Ag3HfPt2Sc2 [Amm2, No. 38], at 20 GPa by PBEsol → near-Fermi-level density of states (DOS, window half-width ≈ 0.2 eV) 0.542 states/eV per atom
AgCu2Ru [P2/m, No. 10], +1.2% biaxial strain in the (001) plane by r2SCAN → V/N 13.8 Å^3/atom
AlKSeTe [I212121, No. 24] by PBEsol → V/N 31.9 Å^3/atom
beta-W, -1% uniaxial strain along [110] by r2SCAN (remark: doubtful) → near-Fermi-level density of states (DOS, window half-width ≈ 0.2 eV) 0.325 states/eV per atom